AlZn7Ca2 in P-4m2, #115, neutral missing Ca atom (VCa), 30-site supercell by HSE12s -> DOS within ~0.4 eV of E_F 0.441 states/eV per atom